* La2Ni2SbP (P-6m2), Pt substituting for Ni (next to 3 Sb), 1 in 8: r²SCAN DOS near EF (about ±0.4 eV) 0.494 states/eV per atom
* Ta16V2N9 (C2/m, No. 12), pair in the middle configuration: optB88-vdW DOS near EF (about ±0.4 eV) 0.435 states/eV per atom